Calculated properties

When H2 adsorbed on methylated amorphous SiO2 (a model of SiOCH), with 2.8 Si-CH3 and 1.4 OH per nm², carrying the product of O-H* + Ru(C6H6)(chd) → O-Ru(C6H6)(chd·H)* (in-plane cell area 1.45 nm²) is calculated with r2SCAN+rVV10 (remark: one patch of a glass that a learned potential made; the slab may have a lower form), the shortest distance from the molecule's H to the surface's H is 2.45 Å and the net Bader charge of the adsorbed molecule is 0.00 e.